hydroxylated monoclinic HfO2(-111), with 2.3 terminal OH and 2.3 bridging OH per nm², Hf atom (in ClHHfO; bonded to O and Cl, and to 2 O of the surface) of the adsorbed product of the step (O)2HfCl2* + H2O → (O)2HfCl(OH)* + HCl (earlier: HfCl4 binds at O-H and loses Cl as HCl, then the grafted group loses Cl as HCl to another O-H), coverage 0.76 per nm²
functional: PBEsol ΔSCF on r2SCAN+rVV10 geometries
remark: its lab check passed, but had no case like this; the product may have lower forms; less sure for a transition metal in a compound
Hf 4f7/2 chemical shift referenced to the substrate's own Hf 4f7/2 line: 0.44 eV